Simulation summary

[r²SCAN] RhSbO4(100) surface (space group I41md, #109), terminated by O over RhSbO2: calculated electronic band gap of the surface = 0.00 eV
[r2SCAN+rVV10] C8H12Cu2O8P2 (space group P21/c), (011) surface, ending in H (out of HO) over H (out of CH2O3), O, half a plane of H, 3 H, Cu, H, CHO3 (out of CH2O3), O (out of HO) and CuC: calculated electronic band gap of the surface = 0.58 eV
[r2SCAN+rVV10] SrHgGeSe4 (space group Ama2), (110) surface, ending in 2 Se over 2 Se and Hg: calculated electronic band gap of the surface = 1.44 eV
[r2SCAN+rVV10] Ge5Te4S(100) surface (space group Imm2, #44), terminated by Ge5Te4S over Ge5Te4S: calculated electronic band gap of the surface = 0.00 eV
[r2SCAN+U] Ba3Mo2O2(PO4)4(010) surface (space group P-1, #2), terminated by O over O and Ba2O2: calculated electronic band gap of the surface = 2.02 eV
[r²SCAN] BaInAlF6(11-20) surface (space group P3m1, #156), terminated by 2 F over BaInAlF2: calculated electronic band gap of the surface = 3.86 eV
[r2SCAN+U] CaFe2Sb2(PO4)6 (space group R-3), (10-14) surface, ending in half a plane of O over 2 O and FeSb: calculated electronic band gap of the surface = 0.88 eV
[r2SCAN+rVV10] Pb2Ti3O8(100) surface (space group C2/m, #12), terminated by Pb over O: calculated electronic band gap of the surface = 1.89 eV
[r²SCAN] LiAlSi2O6(11-1) surface (space group C2/c, #15), terminated by Li over O: calculated electronic band gap of the surface = 4.75 eV
[r²SCAN] Sr2BN2I (space group P21/m), (210) surface, ending in 2 N over SrN2: calculated electronic band gap of the surface = 2.73 eV
[r2SCAN+rVV10] Cs4TlSbCl12 (space group I41/amd), (112) surface, ending in Cs2Cl6 over TlSb: calculated electronic band gap of the surface = 1.20 eV
[r2SCAN+rVV10] LiGaBr4(010) surface (space group P21/c, #14), terminated by Li over Br: calculated electronic band gap of the surface = 3.98 eV